Formula & Symmetry & Case & Theory & Remark & Result & observed \\
\hline
SnHfSrBaO6 & P4/nmm & - & r2SCAN & - & bulk modulus 168 GPa & - \\
InAgLa2Sb4 & P-4m2 & - & PBEsol & - & volume 27 Å³ per atom & - \\
GaIn2P3 & P3m1 & - & PBEsol & - & shear modulus (Hill average) 36.49 GPa; Young's modulus (Hill average) 93.44 GPa; elastic constant C11 124.4 GPa; elastic constant C12 45.15 GPa; elastic constant C13 39.59 GPa & - \\
Ag2K2GeSe4 & Fddd & - & PBE & - & formation energy -0.6 eV per atom & - \\
silica & Pna21 & [100], [010] shear strain component = +2.25% & HSE06 & - & calculated band gap 7.4 eV & unstrained SiO2 (amorphous): band gap = 8.8 eV (photoconductivity threshold taken as the gap) \\
Sn2PbSi & R3m & - & PET-OMAD-S (machine-learned potential) & - & elastic constant C44 14.59 GPa & - \\
RuNi3Si8 & Cmmm & +1% biaxial strain in the (001) plane & GFN1-xTB (tight binding) & - & volume 15 Å³ per atom & - \\
sodium niobate & R3m & (0001)-plane biaxial strain: -0.75% & PBE & doubtful & mean distance to the nearest neighbour 2.022 Å; shortest distance from O to its first shell of neighbours 1.890 Å & - \\
Pt2Ni2SiGe3 & Pm & +1.12% shear strain between [001] and [010] & MACE-MPA-0 (machine-learned potential) & - & energy relative to the unstrained cell 0.263 meV/atom; shear stress 0.502 GPa & - \\
Fe3GaO6 & R3 & - & PBEsol & doubtful & electron effective mass 3.60 electron masses & - \\
ZnSrPF & P4/nmm & - & GW (G0W0 from PBE) & - & calculated smallest direct gap 1.728 eV & - \\
Pb3ZrNb2O9 & Pm & - & SevenNet-l3i5 (machine-learned potential) & - & lowest optical phonon at the zone centre (negative if imaginary) 11.75 cm⁻¹ & - \\
HfO2 & Pca21 & +0.8% uniaxial strain along [010] & SCAN & - & electron effective mass 2.24 electron masses & - \\
AlGaPAs & P-4m2 & - & PBEsol & - & lattice constant a 3.932 Å; lattice constant c 11.12 Å; density 3.912 g/cm³; mean distance to the nearest neighbour 2.394 Å & - \\
Al2GaSrSi & P-3m1 & +2% [1-100] uniaxial strain, lateral dimensions fixed & RPBE & - & density of states within about 0.2 eV of the Fermi level 0.327 states/eV per atom & - \\
SnGe6C & P3m1 & uniaxial [0001] strain of +1% & r2SCAN & - & volume 21 Å³ per atom & - \\